First-principles data

- V_Ga near the interface of pseudomorphic Al0.5Ga0.5N on GaN(0001), d = 1.0 Å into Al0.5Ga0.5N from interface 2, (000-1) N-face of GaN abutting Al0.5Ga0.5N, NN: 4 N: HSE06 (remark: one site in one model; this method missed its lab check) defect level above the GaN VBM for a change of charge from -1 to -2 with atoms frozen in the initial-state geometry 2.32 eV, E_relax after vertical transition (-1 → -2) 0.60 eV, defect level above the GaN VBM for a change of charge from -2 to -1 with atoms frozen in the initial-state geometry 1.20 eV, E_relax after vertical transition (-2 → -1) 0.52 eV, 1D configuration coordinate offset ΔQ, charge states -1/-2 1.6 amu^½ Å
- Ga vacancy near the interface of SiO2 on the polar faces of GaN, 6.0 Å deep in GaN from interface 1, the Ga-polar (0001) face of GaN in contact with SiO2, 4-fold N coordinated: HSE06 (remark: one site in one model; a metastable level; the defect moves or rebonds away from this site; not converged with the cell's size; an unsure charge correction; this method missed its lab check) defect level above the GaN VBM for a change of charge from +3 to +2 with atoms frozen in the initial-state geometry 2.39 eV, E_relax after vertical transition (+3 → +2) 1.17 eV, defect level above the GaN VBM for a change of charge from +2 to +3 with atoms frozen in the initial-state geometry -0.29 eV, E_relax after vertical transition (+2 → +3) 1.52 eV, 1D configuration coordinate offset ΔQ, charge states +3/+2 8.9 amu^½ Å
- N dangling bond (backed by two Si) near the interface of Si3N4 on GaN(1-100), 3.4 Å from interface 2 on the amorphous Si3N4 side: HSE06 (remark: one site in one model; this method missed its lab check; includes rebonding) defect level above the GaN VBM for a change of charge from 0 to -1 with atoms frozen in the initial-state geometry 3.44 eV, E_relax after vertical transition (0 → -1) 1.15 eV, defect level above the GaN VBM for a change of charge from -1 to 0 with atoms frozen in the initial-state geometry 1.30 eV, E_relax after vertical transition (-1 → 0) 0.99 eV, 1D configuration coordinate offset ΔQ, charge states 0/-1 3.1 amu^½ Å
- Al vacancy near the interface of pseudomorphic Al0.25Ga0.75N on GaN(0001), d = 6.1 Å into Al0.25Ga0.75N from interface 2, (000-1) N-face of GaN abutting Al0.25Ga0.75N, NN: 4 N: HSE06 (remark: one site in one model; a metastable level; the defect moves or rebonds away from this site; a broken-symmetry spin state; this method missed its lab check; includes rebonding) defect level above the GaN VBM for a change of charge from +2 to +1 with atoms frozen in the initial-state geometry 1.94 eV, E_relax after vertical transition (+2 → +1) 0.95 eV, 1D configuration coordinate offset ΔQ, charge states +2/+1 12.0 amu^½ Å